Simulation summary

Sr2Zr3O8 [C2/m] by r²SCAN => CBM effective mass 1.29 mₑ